Calculated properties

r²SCAN+rVV10 run on S-doped wurtzite ZnO (4.17% anion substitution), Zn48O46S2 cell at its equilibrium lattice parameters finished: ⟨u⟩ = 0.3794